intermetallic W2Mo(110) slab (Cmme), film thickness 6.4 Å / PET-MAD-S 1.6 (machine-learned potential) / surface energy σ 3.63 J m⁻²
intermetallic Pd2Zn(010) slab (Pnma), film thickness 8.4 Å / DFT (PBE) / workfunction 4.63 eV
NaAgN2O4 (Cm) / SevenNet-l3i5 (machine-learned potential) / bulk elastic modulus 18 GPa
intermetallic AuCd(11-20) slab (R-3m), film thickness 7.5 Å / DFT (PBEsol) / workfunction 4.46 eV
intermetallic RuCoAl2(110) slab (P4/mmm), film thickness 8.2 Å / DFT (PBEsol) / average nearest-neighbor distance 2.465 Å / extent of the slab's atomic coordinates along the surface normal 6.252 Å / separation of the closest pair of atoms 2.397 Å
LiCuH2 (lithium copper hydride) (I-42d), (110)-oriented surface, film thickness 9.0 Å / PBE+D3(BJ) / calculated lowest direct band-gap energy E_dir 1.989 eV
HfZrCN(11-20) slab (R3m), film thickness 8.1 Å / DFT (PBE) (remark: doubtful: it includes the strain energy of another functional's geometry) / surface energy σ 3.10 J m⁻²
FeMo3 (Fm-3m) / EAM (force field) / G_Hill 104.9 GPa / modulus of elasticity (Hill average) 269.0 GPa / ω_max(Γ) of the simulation cell 243.2 1/cm / ΔH_mix from the Im-3m end members Mo and Fe -28.10 meV per atom / isotropic Poisson ratio (VRH) 0.282 / polycrystalline longitudinal sound velocity 5.963 km s⁻¹